compound & case & theory & remark & core-level C 1s binding-energy shift (relative to C bonded to 3 H and Zn in gaseous ZnMe2) [eV] & initial-state part of the C 1s shift (relative to C bonded to 3 H and Zn in gaseous ZnMe2) [eV] & final-state (screening) part of the C 1s shift (relative to C bonded to 3 H and Zn in gaseous ZnMe2) [eV] \\
\hline
OH-terminated α-cristobalite SiO2(101) bearing 4.9 single Si–OH groups per square nanometer & C atom (in CH3O3Zn; bonded to 3 H and O) of the adsorbed product of the step O-ZnMe* + O3 → O-Zn(OOOMe)* (earlier: ZnMe2 binds at O-H and loses Me as CH4), at a coverage of 0.61/nm² & r2SCAN ΔSCF on r2SCAN+rVV10 geometries & not checked against measurements; the product may have lower forms & 2.92 & 2.95 & -0.03 \\